Computed values

With DFT (r2SCAN), we obtain for titanium disilicide (No. 70) (C54 structure, axes b < a < c, in uniaxial strain normal to (010), lateral lattice held) a strain energy at 1.2% tensile strain of 2.1 meV atom⁻¹, a strain energy at 3% tensile strain of 12.4 meV atom⁻¹, a strain energy at 6% tensile strain of 46.1 meV atom⁻¹, a strain energy at 9% tensile strain of 96.0 meV atom⁻¹, a strain energy at 12% tensile strain of 158.2 meV atom⁻¹ and a strain energy at 15% tensile strain of 229.3 meV atom⁻¹.
Calculations on the second intermediate in the aqueous oxidation of the In-As bond of In(OH)2(H2O)-AsH2 (a cluster model of InAs) by Cl2 (3 further explicit waters, etchant at 1 mol/L, multistep oxidation; at this point: with the bond whole and a new group other than water on the metal after the oxidant has split) with B3LYP-D4/C-PCM yield a d(In–As) for the bond to the leaving group of 3.000 angstrom, a new In–Cl bond length of 2.487 angstrom and a ∠(new ligand–central atom–leaving group) of 94 degrees.
Calculations on an ordered monolayer of C6H6O (R-OH → RO* + ½ H2, R = phenyl) on bare Al(111) surface (4.84 molecules per nm², 2 per cell) with optB88-vdW on rev-vdW-DF2 geometries (remark: this kind of calculation missed its lab check; such changes were mostly too negative; noisy by about 0.05 eV; a thicker slab binds a little more weakly) yield a work-function modification Δϕ due to the coating of -0.23 eV.
Calculations on the reaction Ga-O + NH3 → Ga-NH2 + H-O of one molecule with one Ga-O bond in glassy InGaZnO₄ (at one 1.91 Å bond picked for a low transition state, with the attacked Ga bonded to 5 O, and the leaving O to 2 Ga and 1 In at angles of 104° and 105° to the bond) with r2SCAN+rVV10 (remark: not checked against measurements; a learned potential made the glass; other bonds change too; the search is unsure in glasses with a metal) yield an encounter complex energy relative to the infinitely separated molecule and glass of -0.87 eV.
With DD-PBE0 on HSE06 geometries, we obtain for Li on Ga's site next to N on O's site in β-Ga2O3 (C2/m) (charge 0, spin 1/2, on the O site with 3 Ga at a mean 1.91 Å and the Ga site with 6 O at a mean 2.00 Å, about C1 symmetry, nucleus: Ga with 4 O at 1.80 to 1.96 Å, 2.78 Å from the atom with the most spin) (remark: the isotropic part lacks core polarization) an A_iso(⁶⁹Ga) of -11.2 MHz and a b(⁶⁹Ga) (axial hf term, A∥ = a + 2b) of 1.02 MHz.
Calculations on an O atom (bonded to C, and to Hf of the surface; one of 3 alike) of intact adsorbed dicobalt hexacarbonyl tert-butylacetylene on hydroxylated monoclinic HfO2(-111), with 2.3 terminal OH and 2.3 bridging OH per nm² (coverage 0.76 per nm²) with r2SCAN ΔSCF on r2SCAN+rVV10 geometries (remark: not checked against measurements) yield an initial-state part of the O 1s shift (relative to O bonded to C in gaseous CCTBA) of 0.89 eV.
With r2SCAN+rVV10//rev-vdW-DF2, we obtain for dissociation of adsorbed SiH₃OC(CH₃)(CHC(CH₃)(O)) into adsorbed SiH₂OC(CH₃)(CHC(CH₃)(O)) and an adsorbed H atom on the (100) surface of Ir (remark: the same calculation in rev-vdW-DF2 missed its lab check; a lower, chelated state may have been missed; it probably has a faster way to split; the saddle is mainly another motion than the bond's breaking) an intrinsic activation energy of the surface step, from the adsorbed reactant of 0.08 eV.
With RPBE//rev-vdW-DF2, we obtain for TaCl5 adsorbed on Al-terminated Al3Ta(110) precovered with 5.0 C2H5 per nm² (1.4 nm² cell) (remark: the same calculation in rev-vdW-DF2 missed its lab check on clean surfaces; it binds differently on the clean surface) a change in E_ads with respect to the pristine surface (positive = less strongly bound) of 1.23 eV.